Computed values

| Formula | Space group | Method | Remark | Result |
|---|---|---|---|---|
| tetragonal AgAlS2(101)/orthorhombic CaNb2O4(100) | - | r2SCAN+rVV10 with HSE06 band edges | - | VBM of AgAlS2 relative to CaNb2O4 -1.60 eV; CBM of AgAlS2 relative to CaNb2O4 -0.500 eV |
| cubic SnF3(100)/cubic GaSb(100) | - | r2SCAN+rVV10 with HSE06 band edges | - | VBM of SnF3 relative to GaSb -3.61 eV; CBM of SnF3 relative to GaSb -0.258 eV |
| triclinic Ba4Y3F17 | No. 1 | r2SCAN | - | bulk elastic modulus 82 GPa |
| AlxGa1−xN (x = 0.1875)/In0.125Al0.3125Ga0.5625N heterojunction grown on Al0.1875Ga0.8125N(0001) | - | HSE06 + spin-orbit coupling | this method failed a lab check: barrier for holes | VBM of Al0.1875Ga0.8125N relative to In0.125Al0.3125Ga0.5625N -0.119 eV |